Computed values

Task: estimate the RPBE on rescaled r2SCAN geometries result for a pair of substitutional ruthenium atoms on the Al sublattice of Al [Fm-3m, cubic] (108-atom host supercell) (remark: the same calculation in r2SCAN missed its lab check on indium's pairs in Cu and Ag; the interaction reaches far, so further shells and periodic images may matter; may not be converged with the k-mesh).
Answer: E<sub>bind</sub> for the most energetically favourable geometry found (positive if bound) 0.072 eV

Task: estimate the r2SCAN result for a pair of substitutional rhodium (replacing copper) and interstitial nitrogen atoms in Cu [Fm-3m, cubic] (cell with 108 lattice sites, defect–defect distance 4.07 Å, 1 bridging host atom, N 6-fold coordinated to Cu) (remark: not checked against measurements).
Answer: binding energy (positive for attraction) 0.004 eV

Q: What does r2SCAN give for a pair of substitutional tungsten (replacing molybdenum) and interstitial hydrogen atoms in Mo [Im-3m, cubic] (supercell: 108 sites, separation: 5.30 Å, shared host neighbors: none, Mo neighbors of H: 4) (remark: not checked against measurements)?
A: The binding energy (positive for attraction) is 0.002 eV.

Q: What does r2SCAN+rVV10 give for single Pb atom on freestanding 1H-WS<sub>2</sub> monolayer with two adjacent S vacancies in the top S layer (remark: this method missed its lab check)?
A: The −ΔE<sub>ads</sub> at the most stable site, relative to the free atom is 3.00 eV, the saddle-point energy for permeation relative to the free atom is 4.08 eV, the relative energy of the deepest site (zero: Pb atom in its bulk) is 0.10 eV, the formation energy of the pass-through transition state, referenced to bulk Pb is 7.18 eV, the energy at the most stable site relative to an adatom on the pristine sheet is -2.05 eV and the E<sub>TS</sub> for penetration vs. adatom on the pristine sheet is 5.03 eV.

Q: What does r2SCAN give for the Ta-O pair (Ta on Ru's site and interstitial O) in Ru [P63/mmc] (96-site supercell) (remark: not checked against measurements)?
A: The E<sub>bind</sub> for the most energetically favourable geometry found (positive if bound) is 0.602 eV.

Q: What does r2SCAN+rVV10 give for one Hf atom on free-standing monolayer 1H-MoTe2 with one Te vacancy in the upper face (remark: this method missed its lab check)?
A: The −ΔE<sub>ads</sub> at the most stable site, relative to the free atom is 7.16 eV, the saddle-point energy for permeation relative to the free atom is -4.96 eV, the relative energy of the deepest site (zero: Hf atom in its bulk) is -0.48 eV, the formation energy of the pass-through transition state, referenced to bulk Hf is 1.73 eV, the energy at the most stable site relative to an adatom on the pristine sheet is -5.02 eV and the E<sub>TS</sub> for penetration vs. adatom on the pristine sheet is -2.81 eV.

Task: estimate the RPBE on rescaled r2SCAN geometries result for the C-O pair (interstitial C and interstitial O) in RuAl [Pm-3m] (CsCl type structure, 108-site supercell, 4.21 Å apart, sharing no host neighbours, C beside 2 Al and 4 Ru, O beside 2 Al and 2 Ru) (remark: not checked against measurements).
Answer: binding energy (positive for attraction) 0.004 eV

Task: estimate the PBEsol on rescaled r2SCAN geometries result for the H_i-O_i defect pair in Co [Fm-3m, cubic] (108-site cell, d(H–O) = 3.56 Å, 1 host neighbor in common, CN(H–Co) = 6, CN(O–Co) = 6) (remark: not checked against measurements).
Answer: binding energy (positive for attraction) -0.049 eV

Task: estimate the RPBE on rescaled r2SCAN geometries result for the C–C complex, with each C sitting off-centre in its own Ni vacancy, in NiSi [Pnma, orthorhombic] (MnP type structure, 96-site supercell, 5.11 Å apart, on lattice sites 4.08 Å apart, sharing no host neighbours, each C beside 4 Si and 1 Ni) (remark: not checked against measurements; may include binding to the vacancy beside C; the interaction reaches far, so further shells and periodic images may matter).
Answer: binding energy (positive for attraction) 0.153 eV

Q: What does HSE06+rVV10 on r2SCAN+rVV10 geometries give for single Ga atom on freestanding 1H-phase WSe<sub>2</sub> monolayer with both Se atoms removed from each of two neighbouring columns (remark: the same calculation in r2SCAN+rVV10 missed its lab check)?
A: The −ΔE<sub>ads</sub> at the most stable site, relative to the free atom is 2.99 eV, the saddle-point energy for permeation relative to the free atom is -2.26 eV, the energy at the most stable site relative to an adatom on the pristine sheet is -2.06 eV and the E<sub>TS</sub> for penetration vs. adatom on the pristine sheet is -1.33 eV.